- Y$_2$Ir$_2$Al (Immm), elements: metals: DFT-PBEsol energy of the cheapest swap of two unlike atoms 1.86 eV
- BiScTe$_3$ (R3m): r2SCAN+rVV10 energy of the cheapest swap of two unlike atoms 0.08 eV
- CaRh (Cmcm): DFT-r2SCAN energy of the cheapest swap of two unlike atoms 1.44 eV
- YMnB (P4/nmm): DFT-r2SCAN (remark: another defect is cheaper) energy of the cheapest swap of two unlike atoms 2.81 eV
- Sr$_3$Ga$_2$O$_6$ (I4/mmm): r2SCAN+rVV10 energy of the cheapest swap of two unlike atoms 3.70 eV
- MnGa$_4$ (Im-3m): DFT-r2SCAN energy of the cheapest swap of two unlike atoms 3.84 eV
- UIr$_3$ (Pm-3m): DFT-r2SCAN energy of the cheapest swap of two unlike atoms 4.61 eV
- Pr$_4$Pt$_3$Te (Cmcm), elements: metals: DFT-r2SCAN energy of the cheapest swap of two unlike atoms 0.80 eV
- Hf$_2$AlN MAX phase: DFT-r2SCAN energy of the cheapest swap of two unlike atoms 2.76 eV
- NaCuHfSe$_3$ (Pnma): DFT-r2SCAN energy of the cheapest swap of two unlike atoms 2.00 eV
- MnSiB (P2$_1$/m): DFT-r2SCAN energy of the cheapest swap of two unlike atoms 1.67 eV
- BaPt4As6 (C2/c): DFT-r2SCAN energy of the cheapest swap of two unlike atoms 3.42 eV
- Fe$_3$Pd$_8$ (C2/m): DFT-r2SCAN energy of the cheapest swap of two unlike atoms 0.19 eV
- Sr$_3$MgZn$_7$ (Cmcm): DFT-r2SCAN energy of the cheapest swap of two unlike atoms 0.79 eV
- Ba$_2$Rh$_3$ (Cmce): DFT-r2SCAN (remark: another defect is cheaper) energy of the cheapest swap of two unlike atoms 3.09 eV
- lanthanum chromium triantimonide (LaCrSb$_3$) (Pbcm): r2SCAN+rVV10 (remark: another defect is cheaper) energy of the cheapest swap of two unlike atoms 2.73 eV
- eta2-CuAl (C2/m), elements: metals: r2SCANh energy of the cheapest swap of two unlike atoms 0.70 eV
- NiCuAl (P-3m1), elements: metals: DFT-r2SCAN energy of the cheapest swap of two unlike atoms -0.06 eV
- Mn$_3$Fe$_3$Si$_2$ (R3m): DFT-r2SCAN energy of the cheapest swap of two unlike atoms 0.00 eV
- CuSbSe (Pmn2$_1$): DFT-r2SCAN energy of the cheapest swap of two unlike atoms 0.87 eV
- CdTe$_2$ (Pa-3), elements: metals: r2SCAN+rVV10 energy of the cheapest swap of two unlike atoms 2.57 eV
- Ag$_2$BeSiTe$_4$ (I-4): DFT-r2SCAN energy of the cheapest swap of two unlike atoms 0.81 eV
- Sc$_4$Mg$_3$Cu (Im-3m), elements: metals: DFT-r2SCAN energy of the cheapest swap of two unlike atoms -0.67 eV
- MnNi$_5$ (C2/m), elements: metals: DFT-r2SCAN energy of the cheapest swap of two unlike atoms 0.05 eV